CaMg4Au2 (space group P42/mnm) was studied in r2SCAN meta-GGA, where its atomic volume equals 21.9 Å³/atom. Co1 H6 Na1 Zn1 (space group P312, no. 149) was studied in r2SCAN meta-GGA, where its atomic volume equals 9.1 Å³/atom.